DFT results

When orthorhombic Al4BPAs4 [Imm2] (using the Ga4BPAs4 cell parameters) is calculated with evGW0@r2SCAN, the calculated minimum vertical band gap is 1.536 eV. When orthorhombic magnesium molybdenum nitride (Mg3MoN4) [Pmn21] (ε_biax = +0.75% in the (010) plane) is calculated with GLLB-SC, the calculated minimum vertical band gap is 5.074 eV.